formula; symmetry; system; method; remark; calculated smallest valence-to-conduction band gap at the same k-point [eV]; experimental value
YGe₂SbTe₅; P3m1; 1 GPa; GLLB-SC; -; 0.794; -
Al₄Sb₃As; Amm2; +0.8% equibiaxial strain in (001); GLLB-SC; -; 1.100; -
magnesium cadmium zinc sulfide MgCd₂Zn₂S₅; R3m; 4 GPa; rVV10+U; -; 1.587; -
Ga₃PAs₂; P3m1; -; HSE06@PBE; -; 1.244; -
gold gallium aluminum sulfide Au₂GaAlS₄; I4̄; 6 GPa; DFT-PBE; -; 0.551; -
Ge8S3Se2Te3; C2/m; at 4.5 GPa; DFT-PBE; doubtful: the gap is so narrow that the bands may be crossed or inverted; 0.050; -
rocksalt BaSe; -; under uniaxial strain of +3.6% in the [111] direction; PBE0; -; 3.745; unstrained BaSe (NaCl structure, Fm-3m): smallest direct gap 3.66 eV (2 K, at X)
1T-SnSe2; P-3m1; +3% uniaxial strain along [1-100]; GW (G₀W₀@PBE); -; 0.935; unstrained SnSe2 (CdI2 type (C6), P-3m1): smallest direct gap 1.62 eV (direct transition, optical absorption)